With RPBE on r²SCAN geometries, we obtain for Mo migration by the vacancy mechanism in Au in Fm-3m (on Au's site, paired with a vacancy of Au) a magnetic moment of Mo (in the lowest state) of 1.96 μB.